{"formula": "wurtzite boron nitride", "case": "C incorporated on the N sublattice, under -0.75% of biaxial strain in the (0001) plane, 1 in 18", "xc": "DFT-PBEsol", "remark": "doubtful", "net spin moment of the cell [μB]": 0.429, "largest spin moment on one atom [μB]": 0.064}
{"formula": "lanthanum yttrium aluminum oxide (LaY5Al2O12)", "sg": "Cm", "xc": "HSE06@PBE", "calculated band gap [eV]": 6.09}
{"formula": "Zn2SeTe", "sg": "P3m1", "case": "(11-20) surface, 8.4 Å film", "xc": "DFT-PBE", "calculated smallest direct gap [eV]": 1.845, "measured": "bulk ZnSe0.5Te0.5 (alloy, F-43m): band gap 2.12 eV"}
{"formula": "strontium niobium lead oxide (Sr2NbPbO6)", "sg": "P4/mmm", "xc": "DFT-PBE", "volume [Å³/atom]": 15.4}